First-principles data

With GGA-PBEsol, we obtain for a Sn dopant on a Bi site (Sn$_{Bi}$) in BiBa$_{2}$ [No. 139] (Sn doping level: 10%) a density of states within about 0.4 eV of the Fermi energy of 0.598 states/eV per atom.
Calculations on W substituting for Ti in ZrTiGe [I4/mmm] (1 in 10) with r²SCAN-L yield a density of states within about 0.4 eV of the Fermi energy of 0.873 states/eV per atom.